First-principles data

## non-crystalline In–Ga–Zn oxide with [In]:[Ga]:[Zn] = 1:3:6, O atom (bonded to 2 Ga and 2 Zn at 1.85 to 2.43 Å), quenched sample no. 4, free of defects
r²SCAN results
remark: such values missed their lab check; a learned potential made the glass
¹⁷O NMR quadrupolar coupling parameter C_Q: 3.53 MHz
electric-field-gradient (EFG) asymmetry η: 0.77

## non-crystalline In–Ga–Zn oxide with [In]:[Ga]:[Zn] = 3:1:1, O atom (bonded to 2 In and 1 Ga at 1.90 to 2.13 Å), quenched sample no. 2, free of defects
HSE06 on r2SCAN geometries results
remark: such values missed their lab check; a learned potential made the glass
¹⁷O NMR quadrupolar coupling parameter C_Q: 6.12 MHz

## non-crystalline In–Ga–Zn oxide with [In]:[Ga]:[Zn] = 4:2:3, O atom (bonded to 4 In; 3.60 Å from the defect) at an O vacancy (charge 0; the missing O was bonded to 4 In; nearest metals In at 2.2 Å, In at 2.2 Å, In at 2.4 Å, In at 2.4 Å and In at 3.1 Å)
LAK on r2SCAN geometries results
remark: such values missed their lab check; a learned potential made the glass
¹⁷O NMR quadrupolar coupling parameter C_Q: 3.05 MHz

## amorphous InGaZnO4 of low density (4.75 g/cm³), O atom (bonded to 1 In, 1 Ga and 1 Zn at 1.87 to 2.07 Å), defect-free, quenched sample 2
HSE06 on r2SCAN geometries results
remark: such values missed their lab check; a learned potential made the glass
¹⁷O NMR quadrupolar coupling parameter C_Q: 5.65 MHz

## amorphous In-Ga-Zn oxide (In:Ga:Zn = 2:2:1), O atom (bonded to 2 In, 1 Ga and 1 Zn; 3.48 Å from the defect) at interstitial H (charge -1; as H on metal; nearest metals Ga at 1.6 Å, In at 1.9 Å, Ga at 2.7 Å, Zn at 3.1 Å and Ga at 3.2 Å)
LAK on r2SCAN geometries results
remark: such values missed their lab check; a learned potential made the glass; usually not the lowest form at this charge
¹⁷O NMR quadrupolar coupling parameter C_Q: 4.24 MHz

## non-crystalline In–Ga–Zn oxide with [In]:[Ga]:[Zn] = 1:3:2, O atom (bonded to 1 In, 1 Ga and 2 Zn; 2.93 Å from the defect) at interstitial H (charge -1; as a hydroxyl; nearest metals Zn at 2.4 Å, In at 2.7 Å, Ga at 2.7 Å, Zn at 2.7 Å and In at 2.8 Å)
HSE06 on r2SCAN geometries results
remark: such values missed their lab check; a learned potential made the glass; metals trap two of the electrons, and in HSE06 such forms are almost never as stable as charge +1; includes a lasting rearrangement of the glass
¹⁷O NMR quadrupolar coupling parameter C_Q: 3.01 MHz

## non-crystalline In–Ga–Zn oxide with [In]:[Ga]:[Zn] = 2:1:1, O atom (bonded to 2 In and 1 Ga at 1.80 to 2.20 Å), quenched sample no. 2, free of defects
r²SCAN results
remark: such values missed their lab check; a learned potential made the glass
¹⁷O NMR quadrupolar coupling parameter C_Q: 4.74 MHz
electric-field-gradient (EFG) asymmetry η: 0.60

## In-Zn-O in the amorphous phase (In:Zn at. ratio 1:3), O atom (bonded to 1 In and 3 Zn; 3.42 Å from the defect) at an O vacancy (charge 0; the missing O was bonded to 1 In and 3 Zn; nearest metals Zn at 1.8 Å, Zn at 1.8 Å, Zn at 1.8 Å, In at 2.2 Å and Zn at 3.1 Å)
LAK on r2SCAN geometries results
remark: such values missed their lab check; a learned potential made the glass; includes a lasting rearrangement of the glass
¹⁷O NMR quadrupolar coupling parameter C_Q: 3.55 MHz

## amorphous Ga<sub>2</sub>O<sub>3</sub> (a-Ga<sub>2</sub>O<sub>3</sub>), O atom (bonded to 4 Ga; 2.20 Å from the defect) at an O vacancy holding one H (charge -1; as H on metal; the missing O was bonded to 3 Ga; nearest metals Ga at 1.8 Å, Ga at 1.9 Å, Ga at 2.4 Å, Ga at 3.3 Å and Ga at 3.6 Å)
LAK on r2SCAN geometries results
remark: such values missed their lab check; a learned potential made the glass; metals trap two of the electrons, and in HSE06 such forms are almost never as stable as charge +1
¹⁷O NMR quadrupolar coupling parameter C_Q: 2.76 MHz

## In-Ga-O in the amorphous phase (In:Ga at. ratio 2:1), O atom (bonded to 2 In and 1 Ga; 2.86 Å from the defect) at interstitial H (charge -1; as H on metal; nearest metals Ga at 1.8 Å, In at 1.8 Å, In at 2.9 Å, Ga at 3.0 Å and Ga at 3.3 Å)
HSE06 on r2SCAN geometries results
remark: such values missed their lab check; a learned potential made the glass; usually not the lowest form at this charge
¹⁷O NMR quadrupolar coupling parameter C_Q: 4.92 MHz

## Ga-Zn-O in the amorphous phase (Ga:Zn at. ratio 2:1), O atom (bonded to 1 Ga and 2 Zn at 1.83 to 1.95 Å), quenched sample no. 2, free of defects
r2SCAN with semicore states results
remark: such values missed their lab check; a learned potential made the glass
¹⁷O NMR quadrupolar coupling parameter C_Q: 5.59 MHz

## non-crystalline In–Ga–Zn oxide with [In]:[Ga]:[Zn] = 2:3:1, O atom (bonded to 2 Ga and 1 Zn at 1.89 to 1.97 Å), quenched sample no. 2, free of defects
r²SCAN results
remark: such values missed their lab check; a learned potential made the glass; the sign means little, as η is near 1
¹⁷O NMR quadrupolar coupling parameter C_Q: -4.52 MHz
electric-field-gradient (EFG) asymmetry η: 0.98

## amorphous In-Ga oxide (In:Ga = 1:2), O atom (bonded to 3 In and 1 Ga at 1.94 to 2.27 Å), defect-free, quenched sample 2
r2SCAN with semicore states results
remark: such values missed their lab check; a learned potential made the glass
¹⁷O NMR quadrupolar coupling parameter C_Q: -2.20 MHz

## non-crystalline In–Ga–Zn oxide with [In]:[Ga]:[Zn] = 5:1:6, O atom (bonded to 1 In, 1 Ga and 1 Zn; 2.92 Å from the defect) at an O vacancy holding one H (charge +1; as H on metal; the missing O was bonded to 2 In and 2 Zn; nearest metals Zn at 2.2 Å, In at 2.2 Å, Zn at 2.6 Å, Zn at 2.6 Å and In at 2.7 Å)
LAK on r2SCAN geometries results
remark: such values missed their lab check; a learned potential made the glass
¹⁷O NMR quadrupolar coupling parameter C_Q: 4.81 MHz

## non-crystalline In–Ga–Zn oxide with [In]:[Ga]:[Zn] = 5:1:3, O atom (bonded to 3 In and 1 Zn; 3.47 Å from the defect) at an O vacancy holding two H (charge +2; as one H on metal and a hydroxyl; the missing O was bonded to 3 In and 1 Zn; nearest metals In at 2.1 Å, In at 2.1 Å, In at 2.6 Å, Zn at 2.7 Å and In at 3.6 Å)
r²SCAN results
remark: such values missed their lab check; a learned potential made the glass; includes a lasting rearrangement of the glass
¹⁷O NMR quadrupolar coupling parameter C_Q: -2.57 MHz
electric-field-gradient (EFG) asymmetry η: 0.62

## amorphous In-Zn oxide (In:Zn = 2:1), O atom (bonded to 4 In and 1 Zn; to 3 In and 1 Zn without the defect; 2.88 Å from the defect) at an O vacancy holding one H (charge +1; as H on metal; the missing O was bonded to 3 In and 1 Zn; nearest metals Zn at 2.2 Å, In at 2.2 Å, In at 2.3 Å, In at 2.3 Å and Zn at 3.4 Å)
LAK on r2SCAN geometries results
remark: such values missed their lab check; a learned potential made the glass
¹⁷O NMR quadrupolar coupling parameter C_Q: -1.95 MHz

## non-crystalline In–Ga–Zn oxide with [In]:[Ga]:[Zn] = 3:1:2, O atom (bonded to 1 Ga and 3 Zn at 1.83 to 2.11 Å), quenched sample no. 7, free of defects
r2SCAN with semicore states results
remark: such values missed their lab check; a learned potential made the glass
¹⁷O NMR quadrupolar coupling parameter C_Q: 1.81 MHz

## amorphous In-Ga-Zn oxide (In:Ga:Zn = 10:1:1), O atom (bonded to 3 In; to 3 In and 1 Ga without the defect; 1.90 Å from the defect) at an O vacancy (charge +2; the missing O was bonded to 4 In; nearest metals In at 2.1 Å, In at 2.3 Å, In at 2.7 Å, In at 2.9 Å and In at 3.2 Å)
LAK on r2SCAN geometries results
remark: such values missed their lab check; a learned potential made the glass
¹⁷O NMR quadrupolar coupling parameter C_Q: -2.90 MHz

## non-crystalline In–Ga–Zn oxide with [In]:[Ga]:[Zn] = 1:4:1, O atom (bonded to 2 In and 1 Ga; 2.91 Å from the defect) at an O vacancy holding one H (charge +1; as H on metal; the missing O was bonded to 1 In and 2 Ga; nearest metals Zn at 2.0 Å, In at 2.3 Å, Ga at 2.7 Å, Ga at 3.1 Å and Ga at 3.4 Å)
HSE06 on r2SCAN geometries results
remark: such values missed their lab check; a learned potential made the glass; includes a lasting rearrangement of the glass
¹⁷O NMR quadrupolar coupling parameter C_Q: 5.35 MHz

## amorphous In-Ga oxide (In:Ga = 1:1), O atom (bonded to 2 In and 1 Ga; 3.21 Å from the defect) at an O vacancy holding one H (charge +1; as H on metal; the missing O was bonded to 3 In; nearest metals In at 2.0 Å, In at 2.2 Å, In at 2.5 Å, Ga at 3.4 Å and In at 3.4 Å)
HSE06 on r2SCAN geometries results
remark: such values missed their lab check; a learned potential made the glass
¹⁷O NMR quadrupolar coupling parameter C_Q: 3.60 MHz

## In-Ga-O in the amorphous phase (In:Ga at. ratio 3:1), O atom (bonded to 2 In and 1 Ga; 1.62 Å from the defect) at interstitial H (charge -1; as a hydroxyl; nearest metals In at 2.4 Å, In at 2.5 Å, In at 2.6 Å, Ga at 2.9 Å and In at 2.9 Å)
HSE06 on r2SCAN geometries results
remark: such values missed their lab check; a learned potential made the glass; it may ionize in a larger cell; metals trap two of the electrons, and in HSE06 such forms are almost never as stable as charge +1
¹⁷O NMR quadrupolar coupling parameter C_Q: 4.16 MHz

## In-Zn-O in the amorphous phase (In:Zn at. ratio 5:1), O atom (neighbours In at 2.06 Å (which has 5 O), In at 2.16 Å (5 O), In at 2.32 Å (6 O); 2.36 Å from the defect) at an O vacancy (charge +2; the missing O was bonded to 4 In; nearest metals In at 2.1 Å, In at 2.2 Å, In at 2.4 Å, In at 2.8 Å and In at 3.6 Å)
LAK on r2SCAN geometries results
remark: such values missed their lab check; a learned potential made the glass; the sign means little, as η is near 1
¹⁷O NMR quadrupolar coupling parameter C_Q: 4.80 MHz
electric-field-gradient (EFG) asymmetry η: 0.93

## amorphous In2O3, O atom (bonded to 3 In at 2.03 to 2.11 Å), defect-free, quenched sample 2
HSE06 on r2SCAN geometries results
remark: such values missed their lab check; a learned potential made the glass
¹⁷O NMR quadrupolar coupling parameter C_Q: 3.88 MHz

## In-Ga-O in the amorphous phase (In:Ga at. ratio 1:5), O atom (bonded to 1 In and 2 Ga at 1.86 to 2.16 Å), quenched sample no. 2, free of defects
r2SCAN with semicore states results
remark: such values missed their lab check; a learned potential made the glass
¹⁷O NMR quadrupolar coupling parameter C_Q: 5.68 MHz